DFT results

Calculations on the (11-20) surface of TaWN2 [P3m1] (7.6 Å film) with DFT-PBEsol (remark: doubtful: the cells may differ in a second way, such as a distortion that only some of them made, so their differences needn't come from the stated change) yield a N(E) within ~0.2 eV of EF of 0.451 states/eV per atom.
With DFT-PBEsol, we obtain for Au substituting for Rh (Au_Rh) in tetragonal YRh2Si2 [I4/mmm] (site fraction 1/10) a N(E) within ~0.4 eV of EF of 0.461 states/eV per atom.
Calculations on Sb substituting for Te in Mo2Se3Te [P3m1] (1 in 4) with DFT (LDA) (remark: doubtful) yield a net spin magnetisation per cell of 0.007 μ_B and a maximum site-projected spin moment of 0.001 μ_B.
With DFT-PBEsol, we obtain for Bi substituting for Ti (Bi_Ti) in tetragonal SrTiO3 [P4/mmm] (biaxial ε∥ = -0.75% on (001), doping level 1/8) a substitution energy of 9.34 eV.
Calculations on hexagonal RbNaBeF4 [P63] with MS2 yield a formation energy per atom of -3.02 eV atom⁻¹.
With DFT-PBEsol, we obtain for the trigonal ordered Si0.5Ge0.5 (11-20) surface [P-3m1] (H-capped slab of thickness 9.9 Å) (remark: doubtful: it includes the strain energy of another functional's geometry) a surface energy referenced to the bulk and molecular H2 of 0.251 J/m^2.
Calculations on PtNiGeSi [P21/m] with PET-OMat-S (machine-learned potential) yield a mean atomic volume of 14.5 Å³/atom.
With DFT (LDA), we obtain for InGa3Te2Se2 [P3m1] (remark: doubtful: it includes the strain energy of another functional's geometry) a formation energy per atom of -0.39 eV atom⁻¹.
With DFT-PBEsol, we obtain for the half-Heusler NbCoSn (110) surface (slab thickness = 10.4 Å) a γ_surf of 2.37 J/m^2.
Calculations on orthorhombic ordered W0.5Mo0.5GeSi [Amm2] with DFT-PBE yield a formation energy per atom of -0.20 eV atom⁻¹.
Calculations on monoclinic ordered NiCl1.5Br0.5 [C2/m] with DFT (LDA) (remark: doubtful: the gap is so narrow that the bands may be inverted) yield a conduction-band effective mass of 1.02 mₑ.
With DFT-r2SCAN, we obtain for a neutral O vacancy defect (Vac_O) (site 2 of 3) in orthorhombic LiAl5O8 [Pmna] (28-atom simulation cell, with respect to the elemental phases) (remark: doubtful: it includes the strain energy of another functional's geometry) an E_f of 7.24 eV.
Calculations on neutral Cu at an interstitial site (Cu_i) in cubic Ca3PI3 [I4132] (28-atom simulation cell, with respect to the elemental phases) with MACE-MPA-0 (machine-learned potential) yield an E_f of 1.46 eV.
With DFT-PBEsol, we obtain for Zn substituting for Al (Zn_Al) in trigonal GaAlNAs [P3m1] (x_Zn = 25%) a N(E) within ~0.4 eV of EF of 0.109 states/eV per atom.
With rigid-ion Morse (force field), we obtain for tetragonal Ba2ZrSnO6 [P4/mmm] a mean atomic volume of 14.4 Å³/atom.
Calculations on rhombohedral CoPt [R-3m] with DFT (LDA) yield a N(E) within ~0.2 eV of EF of 1.045 states/eV per atom, an avg. Fermi velocity vF of 4.003 10⁵ m/s, a spin polarization near the Fermi level of -60.93 % and a maximum site-projected spin moment of 1.827 μ_B. Measurements on CoPt (CuAuI type, P4/mmm) find an ordered moment of 1.6 μB (for Co, atomically ordered).